Simulation summary

Formula; Space group; Theory; Mean nearest-neighbour (NN) distance of tungsten for a coordination number of 9 [Å]
MoW5Fe2S8; P1; DFT (r2SCAN); 2.570